Simulation summary

a learned potential, at 300 K with vibrations, on a structure that the potential relaxed and DFT didn't predicts that Zr5BeBi3 (#193) has a MLIP atomic volume at 300 K with phonon contributions of 21.15 Å^3/atom.

r2SCAN+rVV10 gives Cs2Mo3Te3 (#187) a transport spin polarization (negative if minority spins dominate) of 0.0 %, a Fermi velocity (RMS average) of 4.06 10⁵ m/s, a smallest principal plasma frequency of 0.43 eV, a ρλ product of 60.8 10⁻¹⁶ Ω m², a (ρλ)_min (best transport axis) of 22.0 10⁻¹⁶ Ω m² and a ρ × λ (worst-case axis) of 518.9 10⁻¹⁶ Ω m².

r2SCAN+rVV10 predicts that NaGeBr3 (R3c) has a frequency of the softest optical mode at the Brillouin-zone center of 27 cm^-1, a maximum zone-center phonon frequency with LO-TO splitting of 219 cm^-1 and an average frequency of the IR-active modes of 125 cm^-1.

r2SCAN+rVV10 gives ZnAl2GeN4 (#36) a total magnetic moment per atom of 0.00 μB per atom.